- antiferrodistortive SrTiO3, Ti vacancy, charge -3, spin 1/2, about C1 symmetry, nucleus: Sr with 12 O at 2.60 to 3.05 Å, 3.05 Å from the atom with the most spin, mean of 2 alike: r2SCAN on HSE06 geometries (remark: this charge is never the stable one; some of the distortion may be the host's own) quadrupole coupling eQVzz/h of ⁸⁷Sr 18.7 MHz, net spin on the atom (in its Voronoi cell) 0.000 electrons